1. aqueous cleavage of the Ge-Ge bond of GeH2(GeH3)-GeH3 (a cluster model of germanium) by water (helped by F⁻), 3 further explicit waters, etchant at 1 mol/L, direct path with no adduct: ωB97M-V/SMD//B3LYP-D4 (remark: this method missed its lab check; no saddle was found, so a constrained structure stands in for it) ΔG‡ relative to separated reactants at 25 °C (TS1: Ge–O forming, Ge–Ge breaking, H transfer) 145.4 kJ mol⁻¹
2. oxidation of the Ge–Ge bond in the germanium cluster model Ge(GeH3)3–GeH3 by HO2⁻ in aqueous solution, 3 further explicit waters, etchant at 1 mol/L, multistep oxidation: ωB97M-V/SMD//B3LYP-D4 (remark: this method missed its lab check; no saddle was found, so a constrained structure stands in for it) free energy of activation for step 1 (Ge-Ge bond rupture with Ge-O bond formation) relative to the separate reactants at 25 °C 71.8 kJ mol⁻¹
3. Si–Si bond rupture on H₂O attack in aqueous medium (silicon represented by the cluster Si(OH)3–SiH3), 4 further explicit waters, in pure water, associative path: PBE0-D3(BJ)/SMD//B3LYP-D4 (remark: this method missed its lab check; in ωB97M-V/SMD it lies below a neighboring minimum, so is no barrier from that side) ΔG‡(TS1) vs. separated reactants (Si–O formation, 25 °C) 56.9 kJ mol⁻¹
4. the aqueous cleavage of the Si-Cl bond of Si(OSiH3)3-Cl (a cluster model of SiO2 with leftover Cl) by F⁻, 3 further explicit waters, etchant at 1 mol/L, associative path: LC-ωPBE-D3(BJ)/SMD//B3LYP-D4 (remark: this method missed its lab check; in ωB97M-V/SMD it lies below a neighboring minimum, so is no barrier from that side) ΔG‡(TS1) vs. separated reactants (Si–F formation, 25 °C) 48.2 kJ mol⁻¹
5. aqueous oxidation of the Si-H bond of Si(NH2)3-H (a cluster model of hydrogen-rich nitride or polysilazane) by peracetic acid, 3 further explicit waters, etchant at 1 mol/L, multistep oxidation: PBE0-D3(BJ)/SMD//B3LYP-D4 (remark: this method missed its lab check; the vibrations don't confirm a saddle) ΔG‡(TS1) vs. separated reactants (Si–O formation, 25 °C) 22.8 kJ mol⁻¹
6. the aqueous oxidation of the Ge-H bond of Ge(SiH3)2F-H (a cluster model of SiGe) by HO2⁻, 3 further explicit waters, etchant at 1 mol/L, multistep oxidation: r2SCAN-D4/SMD//B3LYP-D4 (remark: this method missed its lab check; no saddle was found, so a constrained structure stands in for it) ΔG‡(TS1) vs. separated reactants (Ge–O formation, 25 °C) 14.1 kJ mol⁻¹
7. neutral Si–Ge bond hydrolysis in SiH(GeH3)F–GeH3 (SiGe cluster model) in water, 3 further explicit waters, in pure water, associative path: LC-ωPBE-D3(BJ)/SMD//B3LYP-D4 (remark: this method missed its lab check; in ωB97M-V/SMD it lies below a neighboring minimum, so is no barrier from that side) G(TS1) − ΣG(isolated reactants) at 25 °C (Si–O bond formation and 2 H transfers) 63.2 kJ mol⁻¹, ΔG(TS3, H transfer) vs. separated reactants at 25 °C 72.5 kJ mol⁻¹
8. splitting of the silicon–nitrogen bond of Si(OH)2-NH in the Si(OH)2NH(SiH2NH) ring, a molecular model of silicon nitride, on reaction with H3PO4 in water, 3 further explicit waters, etchant at 1 mol/L, associative path: ωB97M-V/C-PCM//B3LYP-D4 (remark: this method missed its lab check; no saddle was found, so a constrained structure stands in for it) G(TS1) − ΣG(isolated reactants) at 25 °C (Si–O bond formation and 3 H transfers) 9.5 kJ mol⁻¹
9. H3PO4-assisted hydrolysis of the Si–O bond in Si(CH3)2(OH)-OSi(OH)3 (a low-k organosilicate cluster model) in aqueous solution, 3 further explicit waters, etchant at 1 mol/L, associative path: r2SCAN-D4/SMD//B3LYP-D4 (remark: this method missed its lab check; in ωB97M-V/SMD it lies below a neighboring minimum, so is no barrier from that side) G(TS1) − G(separated reactants) for Si–O bond formation with H transfer at 25 °C 92.5 kJ mol⁻¹, G_rel of transition state 2 (H transfer and Si–O bond rupture, 25 °C, zero at the isolated reactants) 98.9 kJ mol⁻¹
10. aqueous Ge–Ge bond scission in the Ge model cluster GeH(GeH3)F–GeH3 by HF, 3 further explicit waters, etchant at 1 mol/L, associative path: ωB97M-V/C-PCM//B3LYP-D4 (remark: this method missed its lab check; in ωB97M-V/SMD it lies below a neighboring minimum, so is no barrier from that side) G(TS1) − ΣG(isolated reactants) at 25 °C (Ge–F bond formation and 2 H transfers) 52.2 kJ mol⁻¹, ΔG(separated reactants → TS2) for Ge–Ge bond cleavage at 25 °C 162.0 kJ mol⁻¹, relative free energy of TS3 (2 H transfers, 25 °C, isolated reactants = 0) 162.9 kJ mol⁻¹
11. reaction SiH(OSiH3)(SiH3)-SiH3 + OH⁻ (Si-Si cleavage, aqueous, Si native oxide cluster model), 3 further explicit waters, etchant at 1 mol/L, associative path: ωB97M-V/C-PCM//B3LYP-D4 (remark: this method missed its lab check; in ωB97M-V/SMD it lies below a neighboring minimum, so is no barrier from that side) G(TS1) − G(separated reactants) for Si–O bond formation with H transfer at 25 °C 31.0 kJ mol⁻¹
12. Si-N bond-breaking reaction in wet etching of silicon nitride by aqueous F⁻ (cluster model SiF3-NH2), 3 further explicit waters, etchant at 1 mol/L, associative path: ωB97M-V/SMD//B3LYP-D4 (remark: this method missed its lab check; no saddle was found, so a constrained structure stands in for it; in ωB97M-V/SMD it lies below a neighboring minimum, so is no barrier from that side) ΔG‡(TS1) vs. separated reactants (Si–F formation, 25 °C) 27.6 kJ mol⁻¹